We ran LAK on r2SCAN geometries on an O atom (bonded to 1 In, 1 Ga and 2 Zn; 3.44 Å from the defect) at interstitial H (charge -1; as a hydroxyl; nearest metals Zn at 2.4 Å, Ga at 2.5 Å, Zn at 3.0 Å, In at 3.2 Å and Ga at 3.3 Å) in amorphous In-Ga-Zn oxide (In:Ga:Zn = 4:2:3) (remark: such values missed their lab check; a learned potential made the glass; it may ionize in a larger cell; metals trap two of the electrons, and in HSE06 such forms are almost never as stable as charge +1; includes a lasting rearrangement of the glass) and found that its quadrupole coupling C_Q of ¹⁷O is 2.72 MHz.

We ran LAK on r2SCAN geometries on an O atom (bonded to 1 In and 2 Ga; 3.95 Å from the defect) at interstitial H (charge -1; as a hydroxyl; nearest metals Zn at 2.5 Å, Ga at 2.6 Å, Zn at 2.6 Å, Zn at 2.6 Å and In at 2.7 Å) in amorphous indium gallium zinc oxide with an atomic ratio of In:Ga:Zn = 3:1:2 (remark: such values missed their lab check; a learned potential made the glass; it may ionize in a larger cell; metals trap two of the electrons, and in HSE06 such forms are almost never as stable as charge +1; includes a lasting rearrangement of the glass) and found that its quadrupole coupling C_Q of ¹⁷O is 5.74 MHz.

We ran DFT-r2SCAN on an O atom (bonded to 3 Ga; 3.68 Å from the defect) at an O vacancy holding one H (charge -1; as H on metal; the missing O was bonded to 2 Ga and 1 Zn; nearest metals Zn at 1.2 Å, Ga at 1.8 Å, Ga at 2.2 Å, Zn at 3.1 Å and Zn at 3.6 Å) in amorphous In-Ga-Zn oxide (In:Ga:Zn = 1:3:2) (remark: such values missed their lab check; a learned potential made the glass; metals trap two of the electrons, and in HSE06 such forms are almost never as stable as charge +1; includes a lasting rearrangement of the glass) and found that its quadrupole coupling C_Q of ¹⁷O is 5.24 MHz and its field-gradient asymmetry η is 0.27.

When an O atom (bonded to 1 In and 2 Ga; 3.90 Å from the defect) at interstitial H (charge +1; as a hydroxyl; nearest metals Zn at 2.4 Å, In at 2.7 Å, Ga at 2.8 Å, In at 2.8 Å and Zn at 3.0 Å) in amorphous indium gallium zinc oxide with an atomic ratio of In:Ga:Zn = 5:1:3 is calculated with LAK on r2SCAN geometries (remark: such values missed their lab check; a learned potential made the glass), the quadrupole coupling C_Q of ¹⁷O is 5.20 MHz.

We ran HSE06 on r2SCAN geometries on an O atom (bonded to 2 In, 1 Ga and 1 Zn; 3.20 Å from the defect) at interstitial H (charge -1; as a hydroxyl; nearest metals Zn at 2.6 Å, Zn at 2.7 Å, Zn at 2.8 Å, In at 2.9 Å and In at 3.3 Å) in amorphous InGaZnO4 (cooled at 270 K/ps) (remark: such values missed their lab check; a learned potential made the glass; metals trap two of the electrons, and in HSE06 such forms are almost never as stable as charge +1; includes a lasting rearrangement of the glass; the sign means little, as η is near 1) and found that its quadrupole coupling C_Q of ¹⁷O is 1.12 MHz.

We ran r2SCAN with semicore states on an O atom (bonded to 2 In and 1 Ga at 1.84 to 2.13 Å) in amorphous indium gallium zinc oxide with an atomic ratio of In:Ga:Zn = 2:2:1 (pristine structure from quench run 4) (remark: such values missed their lab check; a learned potential made the glass) and found that its quadrupole coupling C_Q of ¹⁷O is 4.02 MHz.

We ran LAK on r2SCAN geometries on an O atom (bonded to 3 In and 1 Zn at 1.99 to 2.37 Å) in amorphous In-Zn oxide (In:Zn = 2:1) (defect-free, quenched sample 1) (remark: such values missed their lab check; a learned potential made the glass) and found that its quadrupole coupling C_Q of ¹⁷O is -1.68 MHz.

When an O atom (bonded to 2 Ga and 1 Zn at 1.85 to 1.87 Å) in a-GaZnO (Ga:Zn = 2:1) (pristine structure from quench run 2) is calculated with HSE06 on r2SCAN geometries (remark: such values missed their lab check; a learned potential made the glass), the quadrupole coupling C_Q of ¹⁷O is 5.06 MHz.

When an O atom (bonded to 1 In, 1 Ga and 2 Zn; 2.54 Å from the defect) at an O vacancy holding one H (charge +1; as H on metal; the missing O was bonded to 1 In and 3 Zn; nearest metals Zn at 2.0 Å, Zn at 2.1 Å, Zn at 2.4 Å, In at 2.5 Å and In at 3.0 Å) in amorphous indium gallium zinc oxide with an atomic ratio of In:Ga:Zn = 3:1:1 is calculated with LAK on r2SCAN geometries (remark: such values missed their lab check; a learned potential made the glass), the quadrupole coupling C_Q of ¹⁷O is -2.89 MHz.

When an O atom (neighbours Ga at 1.81 Å (which has 4 O), Zn at 1.91 Å (4 O), Zn at 1.94 Å (4 O); 3.72 Å from the defect) at an O vacancy holding one H (charge +1; as H on metal; the missing O was bonded to 2 Ga and 1 Zn; nearest metals Ga at 1.7 Å, Zn at 2.9 Å, Ga at 3.0 Å, Zn at 3.4 Å and Zn at 3.4 Å) in amorphous Ga-Zn oxide (Ga:Zn = 1:2) is calculated with HSE06 on r2SCAN geometries (remark: such values missed their lab check; a learned potential made the glass), the quadrupole coupling C_Q of ¹⁷O is 6.16 MHz and the field-gradient asymmetry η is 0.25.

We ran HSE06 on r2SCAN geometries on an O atom (bonded to 2 In, 1 Ga and 1 Zn; 2.68 Å from the defect) at interstitial H (charge -1; as H on metal; nearest metals In at 1.8 Å, Zn at 2.1 Å, In at 2.6 Å, Zn at 2.8 Å and In at 3.0 Å) in amorphous indium gallium zinc oxide with an atomic ratio of In:Ga:Zn = 4:1:1 (remark: such values missed their lab check; a learned potential made the glass; usually not the lowest form at this charge) and found that its quadrupole coupling C_Q of ¹⁷O is 2.96 MHz.

When an O atom (bonded to 1 In, 1 Ga and 1 Zn at 1.82 to 2.04 Å) in amorphous indium gallium zinc oxide with an atomic ratio of In:Ga:Zn = 1:1:2 (pristine structure from quench run 5) is calculated with r2SCAN with semicore states (remark: such values missed their lab check; a learned potential made the glass), the quadrupole coupling C_Q of ¹⁷O is 5.35 MHz.

We ran HSE06 on r2SCAN geometries on an O atom (bonded to 2 In and 1 Ga; 2.51 Å from the defect) at an O vacancy (charge +2; the missing O was bonded to 1 In and 2 Ga; nearest metals In at 2.1 Å, Ga at 2.6 Å, Ga at 2.7 Å, Zn at 3.2 Å and In at 3.3 Å) in amorphous In-Ga-Zn oxide (In:Ga:Zn = 2:1:1) (remark: such values missed their lab check; a learned potential made the glass; the sign means little, as η is near 1) and found that its quadrupole coupling C_Q of ¹⁷O is 5.15 MHz.

We ran DFT-r2SCAN on an O atom (bonded to 3 In; 3.55 Å from the defect) at an O vacancy holding one H (charge -1; as H on metal; the missing O was bonded to 3 In; nearest metals In at 2.1 Å, In at 2.2 Å, In at 2.4 Å, Ga at 2.9 Å and In at 3.5 Å) in amorphous indium gallium zinc oxide with an atomic ratio of In:Ga:Zn = 10:1:1 (remark: such values missed their lab check; a learned potential made the glass; it may ionize in a larger cell; metals trap two of the electrons, and in HSE06 such forms are almost never as stable as charge +1; includes a lasting rearrangement of the glass) and found that its quadrupole coupling C_Q of ¹⁷O is 5.18 MHz and its field-gradient asymmetry η is 0.44.

We ran HSE06 on r2SCAN geometries on an O atom (bonded to 1 In and 2 Ga; 3.09 Å from the defect) at an O vacancy (charge 0; the missing O was bonded to 2 In and 2 Ga; nearest metals Ga at 1.5 Å, In at 1.9 Å, In at 2.3 Å, Ga at 2.5 Å and Ga at 3.4 Å) in amorphous In-Ga oxide (In:Ga = 1:2) (remark: such values missed their lab check; a learned potential made the glass) and found that its quadrupole coupling C_Q of ¹⁷O is 4.84 MHz.

When an O atom (bonded to 1 In and 3 Zn; 3.62 Å from the defect) at an O vacancy (charge 0; the missing O was bonded to 1 Ga and 3 Zn; nearest metals Zn at 1.5 Å, Ga at 1.6 Å, Zn at 2.2 Å, Zn at 2.6 Å and Zn at 2.8 Å) in amorphous indium gallium zinc oxide with an atomic ratio of In:Ga:Zn = 1:1:4 is calculated with LAK on r2SCAN geometries (remark: such values missed their lab check; a learned potential made the glass; includes a lasting rearrangement of the glass), the quadrupole coupling C_Q of ¹⁷O is -1.80 MHz.

We ran LAK on r2SCAN geometries on an O atom (bonded to 2 In and 2 Zn at 1.97 to 2.09 Å) in amorphous indium gallium zinc oxide with an atomic ratio of In:Ga:Zn = 2:3:1 (pristine structure from quench run 1) (remark: such values missed their lab check; a learned potential made the glass) and found that its quadrupole coupling C_Q of ¹⁷O is 2.44 MHz.

When an O atom (bonded to 3 In and 1 Ga; 2.61 Å from the defect) at an O vacancy holding one H (charge -1; as H on metal; the missing O was bonded to 3 In and 1 Ga; nearest metals Ga at 1.3 Å, In at 1.7 Å, In at 2.6 Å, In at 2.6 Å and In at 3.7 Å) in amorphous In-Ga oxide (In:Ga = 3:1) is calculated with LAK on r2SCAN geometries (remark: such values missed their lab check; a learned potential made the glass; metals trap two of the electrons, and in HSE06 such forms are almost never as stable as charge +1), the quadrupole coupling C_Q of ¹⁷O is 2.53 MHz.

We ran r2SCAN with semicore states on an O atom (bonded to 1 In and 3 Zn at 1.91 to 2.11 Å) in a-InZnO (In:Zn = 1:3) (pristine structure from quench run 3) (remark: such values missed their lab check; a learned potential made the glass) and found that its quadrupole coupling C_Q of ¹⁷O is 2.24 MHz.

We ran DFT-r2SCAN on an O atom (bonded to 1 In and 3 Zn; 3.37 Å from the defect) at an O vacancy (charge 0; the missing O was bonded to 4 In; nearest metals In at 1.7 Å, In at 1.8 Å, In at 2.5 Å, Zn at 2.9 Å and In at 2.9 Å) in a-InZnO (In:Zn = 1:2) (remark: such values missed their lab check; a learned potential made the glass; includes a lasting rearrangement of the glass) and found that its quadrupole coupling C_Q of ¹⁷O is 3.84 MHz and its field-gradient asymmetry η is 0.45.

We ran DFT-r2SCAN on an O atom (bonded to 3 Ga; 2.65 Å from the defect) at an O vacancy (charge 0; the missing O was bonded to 3 Ga; nearest metals Ga at 1.5 Å, Ga at 1.8 Å, Ga at 2.1 Å, Ga at 3.2 Å and Ga at 3.5 Å) in a-InGaO (In:Ga = 1:5) (remark: such values missed their lab check; a learned potential made the glass) and found that its quadrupole coupling C_Q of ¹⁷O is 6.69 MHz and its field-gradient asymmetry η is 0.58.

When an O atom (bonded to 4 In; 3.38 Å from the defect) at interstitial H (charge -1; as a hydroxyl; nearest metals Zn at 2.5 Å, Zn at 2.6 Å, In at 2.7 Å, In at 2.9 Å and Zn at 2.9 Å) in amorphous In-Ga-Zn oxide (In:Ga:Zn = 2:1:3) is calculated with HSE06 on r2SCAN geometries (remark: such values missed their lab check; a learned potential made the glass; it may ionize in a larger cell; metals trap two of the electrons, and in HSE06 such forms are almost never as stable as charge +1; the sign means little, as η is near 1), the quadrupole coupling C_Q of ¹⁷O is 1.08 MHz.

We ran DFT-r2SCAN on an O atom (bonded to 3 Ga; 3.35 Å from the defect) at interstitial H (charge +1; as a hydroxyl; nearest metals Ga at 2.3 Å, Ga at 2.3 Å, Ga at 2.5 Å, Ga at 2.9 Å and In at 3.2 Å) in amorphous In-Ga oxide (In:Ga = 1:1) (remark: such values missed their lab check; a learned potential made the glass) and found that its quadrupole coupling C_Q of ¹⁷O is 5.54 MHz and its field-gradient asymmetry η is 0.80.